DFT results

[DFT (r2SCAN)] monoclinic ScRh5In4 in C2/m: net magnetization = 0.00 μ_B/atom